First-principles data

a regular Si-Si bond near the interface of SiO2 on Si(001) under 1.5% biaxial compression (1.5 Å into the Si from interface 1, at a site bonded to 1 O + 3 Si) was studied in TASK (remark: one site in one model; shallow levels aren't counted; a lower state of another sort isn't counted), where its Fermi-level-independent charge state within the band gap of Si equals 0.00 e.